gas-phase reaction GaMe2(OiPr) → GaHMe2 + Me2CO / ωB97M-V//PBE0-D3(BJ) (remark: not checked against measurements; the saddle lies below the separated products) / single-step enthalpy barrier at 298 K 116.1 kJ/mol / activation Gibbs energy ΔG‡ at 298 K and 1 bar for a single step 121 kJ/mol / activation Gibbs energy ΔG‡ at 500 K and 1 bar for a single step 123 kJ/mol / activation Gibbs energy ΔG‡ at 700 K and 1 bar for a single step 124 kJ/mol
the gas-phase reaction WCl5 + Si(OCH3)(OSiH3)3 → W(CH3O)Cl4 + SiCl(OSiH3)3, second reactant: a molecular model of a methoxy group; surface modeled: silica / PBE0-D3(BJ)//ωB97X-D3(BJ) (remark: not checked against measurements; strong spin-orbit coupling is left out) / activation enthalpy at 298 K relative to the separated reactants on the doublet surface 17.8 kJ/mol
the gas-phase silylation Pt(CH3)3Cp + Si2H6 → Pt(SiH3)(CH3)2Cp + SiH3CH3 / PW6B95-D3(BJ)//ωB97X-D3(BJ) (remark: not checked against measurements; part of the path wasn't followed, so the barrier may be higher) / Δ‡H at 298 K (singlet PES, referenced to separated reactants) 133.1 kJ/mol
gas-phase reaction Sn(NiPr2)4 → SnH(NiPr2)3 + iPrN=CMe2 / PBE0-D3(BJ) (remark: not checked against measurements) / single-step enthalpy barrier at 298 K 235.3 kJ/mol / ΔS‡ (298 K, 1 bar), one step -2 J/(mol K)
gas-phase reaction Mg(iPr)2 → MgH(iPr) + propene / ωB97M-V//PBE0-D3(BJ) (remark: not checked against measurements) / single-step enthalpy barrier at 298 K 132.5 kJ/mol / activation Gibbs energy ΔG‡ at 298 K and 1 bar for a single step 133 kJ/mol / activation Gibbs energy ΔG‡ at 500 K and 1 bar for a single step 133 kJ/mol / activation Gibbs energy ΔG‡ at 700 K and 1 bar for a single step 134 kJ/mol
gas-phase reaction CoCp(CO)2 + H2O → Co(OH)(CO)2 + CpH / CCSD(T)//PBE0-D3(BJ) (remark: not checked against measurements; the saddle lies below the separated products; a large T1 diagnostic; the products need a change of spin; the barrier from the reactants' complex may be much higher) / single-step enthalpy of the transition state relative to separated reactants at 298 K 179.3 kJ/mol
gas-phase reaction SiEt4 + NH3 → SiEt3(NH2) + C2H6 / CCSD(T)//PBE0-D3(BJ) (remark: not checked against measurements; the barrier from the reactants' complex may be much higher) / single-step enthalpy of the transition state relative to separated reactants at 298 K 227.5 kJ/mol
gas-phase reaction Zn(tBu)2 → ZnH(tBu) + Me2C=CH2 / PBE0-D3(BJ) (remark: not checked against measurements) / single-step enthalpy barrier at 298 K 181.7 kJ/mol / ΔS‡ (298 K, 1 bar), one step 10 J/(mol K)